{"formula": "Hf2TaAs2Te2", "sg": "R-3m, #166", "xc": "r²SCAN+rVV10", "net magnetic moment μ [μ_B/atom]": 0.00}
{"formula": "potassium manganese chloride", "sg": "Imma, #74", "xc": "r²SCAN+U+rVV10", "largest altermagnetic band splitting [eV]": 0.08, "average altermagnetic (AM) splitting of opposite-spin bands [eV]": 0.013, "energy of the lowest non-altermagnetic order relative to the lowest altermagnetic order [meV per magnetic atom]": 10.1}
{"formula": "TbRh2Pd2Cd3", "sg": "Pn-3m, #224", "xc": "r²SCAN", "E_form [eV/atom]": -0.52}
{"formula": "Mn2Al3", "sg": "P4132, #213", "xc": "r²SCAN", "E_form [eV/atom]": -0.20, "measured": "Mn2Al3 (phase not stated): formation enthalpy = -15.3 kcal/mol (298 K)"}